{"formula": "bare molybdenum (110) substrate", "case": "band of the rock of CH3 bonded to three Mo (the higher in wavenumber of 2 such; one mode per cell) at the reacting site after the step AlMe2(OiPr) → AlMe(OiPr)* + Me*, simulation cell of 1.1 nm²", "xc": "r²SCAN+rVV10", "remark": "such values missed their lab check in r2SCAN+rVV10; the product may have lower forms", "harmonic vibrational wavenumber ν̃ [1/cm]": 599, "harmonic freq. (deuterated, H → D) [1/cm]": 448}
{"formula": "amorphous InGaZnO4 with 6.9 OH per nm²", "case": "band of the Al-O stretch of OH bonded to Al (mixed with the skeletal bend at Ga bonded to five O; the lower in wavenumber of 2 such; one mode per cell) at the reacting site after the step O-AlMe(OiPr)* + H2O → O-Al(OH)(OiPr)* + CH4 (earlier: AlMe2(OiPr) monomer binds at O-H and loses Me as CH4), 1.2 nm² cell", "xc": "r²SCAN+rVV10", "remark": "such values missed their lab check in r2SCAN+rVV10; one small patch, and a learned potential made the glass; the product may have lower forms", "harmonic vibrational wavenumber ν̃ [1/cm]": 792, "harmonic freq. (deuterated, H → D) [1/cm]": 784}
{"formula": "HfO₂ (hafnia)", "sg": "Pca2₁", "case": "Hᵢ-Ta_Hf pair, charge -3, C1 symmetry, local vibrational mode: the highest of 3", "xc": "HSE06 at r²SCAN's lattice", "ω_harm [1/cm]": 1895}
{"formula": "α-cristobalite SiO₂(101) surface with 4.9 single silanol groups per nm²", "case": "band of the bend of OH bonded to La and Si (mixed with the antisymmetric Si-O stretch of O bonded to La and two Si; the highest in wavenumber of 3 such; one mode per cell) at the reacting site after the step La-O-H* + HfCl4 → La-O-HfCl3* + HCl (earlier: LaCp3 binds at O-H and loses Cp as CpH, then H2O replaces the grafted group's Cp with OH, releasing CpH (twice)), simulation cell of 1.6 nm²", "xc": "rev-vdW-DF2", "remark": "such values missed their lab check in r2SCAN+rVV10; the product may have lower forms", "harmonic vibrational wavenumber ν̃ [1/cm]": 998}
{"formula": "H-terminated Si(111) (apart from the reaction site)", "case": "band of the rock of SiH3 bonded to Si (mixed with the motion of the slab's own bonds; 4 modes per cell) at the reacting site after the step Si2H6(g) → SiH3* + SiH3* (at two neighbouring top atoms (bare Si and bare Si)), simulation cell of 1.2 nm²", "xc": "rev-vdW-DF2", "remark": "the product may have lower forms", "intensity-weighted mean harmonic frequency [1/cm]": 503}
{"formula": "β-Si₃N₄(0001) with 6.0 NH₂/nm² and 6.0 NH/nm²", "case": "band of the antisymmetric Si-N stretch of NH bonded to two Si (one mode per cell) at the reacting site before the step Mo(CO)6 → Mo(CO)5* + CO, simulation cell of 1.5 nm²", "xc": "r²SCAN+rVV10", "remark": "such values missed their lab check in r2SCAN+rVV10; less sure, as it couples to atoms that were held", "harmonic vibrational wavenumber ν̃ [1/cm]": 949}
{"formula": "Ru(0001), with a quarter layer of O in hcp hollows (2×2)", "case": "band of the Ti-Cl stretch of Cl bonded to Ti (one mode per cell) at the reacting site after the step TiCl4 → TiCl3* + Cl*, 1.0 nm² cell", "xc": "rev-vdW-DF2", "remark": "such values missed their lab check in r2SCAN+rVV10; the product may have lower forms", "harmonic vibrational wavenumber ν̃ [1/cm]": 426}
{"formula": "α-germanium", "case": "V_Ge-C_Ge pair, at the measured lattice, charge -2, C3v symmetry, local vibrational mode: the only one, 2-fold degenerate", "xc": "RPBE", "harmonic vibrational frequency (64-site supercell, single k-point) [1/cm]": 611}
{"formula": "α-Al₂O₃(0001) (hydroxylated, bridging OH: 15.3 nm⁻²)", "case": "band of the bend of OH bonded to two Al (the 2nd highest in wavenumber of 3 such; 2 modes per cell) at the reacting site before the step O-H* + Si(nPr)Cl3 → O-Si(nPr)Cl2* + HCl, simulation cell of 1.4 nm²", "xc": "rev-vdW-DF2", "remark": "such values missed their lab check in r2SCAN+rVV10; less sure, as it couples to atoms that were held", "intensity-weighted mean harmonic frequency [1/cm]": 791}